Computed values

At the PBEsol+DMFT level, W3MoSe6Te2 (space group Imm2) shows a maximum dynamically screened moment of a d shell in the paramagnetic state of 0.031 μB and a largest instantaneous d-shell moment m$_{inst}$ of 1.756 μB.
At the vdW-DF2 level, a sheet of AsSe$_2$ (space group C2/m, no. 12) (number of layers: 2) shows an electron affinity (EA) of 4.52 eV.
At the r2SCAN level, a neutral H interstitial in NaAcFeH6 (space group P3m1) (27-atom cell) shows a max. displacement of host atoms of 0.159 angstrom.
At the r2SCAN level, the Li$_3$Tl$_2$Br$_5$(010) surface (space group C2/m, no. 12) (8.3 Å thick film) shows an electron affinity (EA) of 2.45 eV.
According to PBEsol, a neutral Cr-on-Zn antisite defect (3-fold site) in CrZnSF$_5$ (space group P1, no. 1) (32-atom supercell) has a total magnetic moment per cell of 14 μB and a highest spin magnetic moment among all atomic sites of 2.476 μB.
According to HSE06, the VNbO$_4$(001) surface (space group I4$_1$/a, no. 88) (7.6 Å thick film) has a highest spin magnetic moment among all atomic sites of 1.610 μB.
At the MVS level, CrRu$_2$Zn (space group P4/mmm, no. 123) shows a density of states within about 0.2 eV of the Fermi energy of 0.907 states/eV per atom and a ⟨v$_F$⟩ of 2.960 10⁵ m/s.
According to PBEsol, a Nb dopant on a Ta site in L12 TaIr$_3$ (1 out of 8) has a density of states within about 0.4 eV of the Fermi energy of 0.415 states/eV per atom.